Simulation summary

We ran rev-vdW-DF2 on the reaction CF2O* → CF2* + O* on Rh(100) (remark: this method missed its lab check) and found that its Ea from the adsorbed reactant is 0.89 eV and its transition-state energy referenced to the vapor-phase reactant is 0.14 eV.
When Cl substituting for Si at the coincidence interface of Si-terminated NiSi2(111) with Ta-terminated WC-type TaN(0001) (substituting on the most compressed Si site, one solute atom per 0.88 nm², matched at 7:12 surface cells, rotated by 10.9°, TaN strained by -1% and -1%) is calculated with r2SCAN (remark: not checked against measurements; an idealized interface, with no sites tried inside the TaN; the solute relaxes over 1 Å off that site), the energy of the segregated solute minus that of the solute on a substitutional site in bulk NiSi2 is -0.54 eV.